crystal  symmetry  case  method  remark  result
gallium aluminum oxide GaAlO$_{3}$  Cm, No. 8  +3% uniaxial strain along [100]  PBE  doubtful  hole effective mass m$_{h}$* harmonically averaged over directions 4.359 mₑ
SnGeSi  P3m1, No. 156  -  MS2  doubtful: it includes the strain energy of another functional's geometry  ΔH$_{f}$ 0.1 eV/atom
cadmium tin oxide CdSn$_{2}$O$_{3}$  C2/m, No. 12  -2.4% uniaxial strain along [010]  PBEsol  -  calculated direct gap E$_{g}$,dir 1.626 eV
Al2GeSiO7  Cm  +1% biaxial strain in the (001) plane  SevenNet-0 (machine-learned potential)  -  energy difference ΔE with respect to the unstrained lattice 1.536 meV atom⁻¹; mean in-plane stress (negative in compression) 2.241 GPa
Sb$_{4}$S$_{3}$SeTe$_{2}$  -  two-dimensional structure, -2.4% uniaxial strain in its plane, at right angles to a shortest lattice vector  LDA  doubtful  ionisation energy 5.4 eV
WSiC$_{2}$  P6$_{3}$mc, No. 186  -  PBEsol  -  ΔH$_{f}$ 0.3 eV/atom
iron platinum  Pm-3m, No. 221  on the lattice of FeCo  PBE  doubtful; without LO-TO splitting  top zone-centre optical mode 281 cm-1
Be  P63/mmc  at 12 GPa  PBEsol  -  volumetric change -8.091 %
Hf$_{6}$AlBSb  P-6, No. 174  -  PBEsol  -  ΔH$_{f}$ -0.5 eV/atom
thulium iron boride TmFeB$_{4}$  Pbam, No. 55  -  PBE  -  ΔH$_{f}$ -0.7 eV/atom
IrNiGeSi  Pmn2$_{1}$, No. 31  -  PET-OMat-S (machine-learned potential)  -  K$_{0}$ 165 GPa
Au-Ni-Ag-Sn compound Au$_{4}$NiAgSn$_{6}$  P3m1, No. 156  -  PBE  -  calculated bandgap 0.0 eV